Simulation summary

Calculations on RbMnRuAs2 [I-4m2] with r2SCAN meta-GGA yield a 4p orbital population per Rb atom (occupied states) of 6.0, a centroid of the occupied Rb 4p PDOS (EF = 0) of -12.21 eV, a 3d orbital population per Mn atom (occupied states) of 5.7, a centroid of the occupied Mn 3d PDOS (EF = 0) of -2.90 eV, a 4d orbital population per Ru atom (occupied states) of 7.4 and a centroid of the occupied Ru 4d PDOS (EF = 0) of -2.69 eV.